Computed values

| compound | case | method | remark | molecular adsorption energy (negative if bound) [eV] |
|---|---|---|---|---|
| methylated amorphous SiO2 (a model of SiOCH), with 2.8 Si-CH3 and 1.4 OH per nm² | trichloro(propyl)silane adsorbed, 1.45 nm² cell | r²SCAN+rVV10 | not checked against measurements; one patch of a glass that a learned potential made; the slab may have a lower form | -0.64 |
| clean tungsten (110) surface | HfCl4 adsorbed on a full inhibitor layer of trimethoxy(phenyl)silane (bound by SiPh(OMe)3 → SiC9H13O3* + ½ H2; 1.3 per nm²), 1.48 nm² supercell | r²SCAN+rVV10 | not checked against measurements; the inhibitors move aside, over an unknown barrier | -1.64 |
| amorphous Si3N4 with 4.3 NH2 and 4.3 NH per 100 Å² of surface | MoCl5 adsorbed on a full inhibitor layer of butylamine (bound by BuNH2 → C4H11N*; 1.7 per nm²), less one molecule per cell,, 1.16 nm² supercell | rev-vdW-DF2//r²SCAN+rVV10 | not checked against measurements; a better pose may have been missed; one patch of a glass that a learned potential made; the slab has a lower form | -1.75 |
| OH-terminated amorphous HfO2 (6.7 OH nm⁻²) | HfI4 adsorbed on a full inhibitor layer of aniline (bound by aniline + OH* → C6H6N* + H2O; 4.2 per nm²), 1.19 nm² supercell | r²SCAN+rVV10 | not checked against measurements; one patch of a glass that a learned potential made | -0.58 |
| OH-terminated amorphous Al2O3 (7.2 OH nm⁻²) | trimethylgallium adsorbed on a full inhibitor layer of (dimethylamino)trimethylsilane (bound by SiMe3(NMe2) + H* → SiC3H9* + C2H7N; 2.7 per nm²), less one molecule per cell,, 1.11 nm² supercell | optB88-vdW//r²SCAN+rVV10 | not checked against measurements; one patch of a glass that a learned potential made; the slab has a lower form | -1.33 |
| clean TiN(100) | Mo(C6H6)2 adsorbed on a full inhibitor layer of bis(dimethylamino)dimethylsilane (bound by SiMe2(NMe2)2 → SiC4H12N* + C2H6N*; 1.1 per nm²), less one molecule per cell,, 1.78 nm² supercell | optB88-vdW//r²SCAN+rVV10 | not checked against measurements; a structure isn't fully relaxed; its electronic state is in doubt | -1.02 |
| clean ruthenium (0001) surface | tetrakis(dimethylamido)hafnium adsorbed on a full inhibitor layer of trichloro(propyl)silane (bound by Si(nPr)Cl3 → SiC3H7Cl* + 2 Cl*; 1.3 per nm²), less one molecule per cell,, 1.57 nm² supercell | rev-vdW-DF2//r²SCAN+rVV10 | not checked against measurements; the inhibitors move aside, over an unknown barrier | -3.24 |
| clean copper (111) surface | butylsilane adsorbed, 0.88 nm² supercell | RPBE//r²SCAN+rVV10 | not checked against measurements | 0.77 |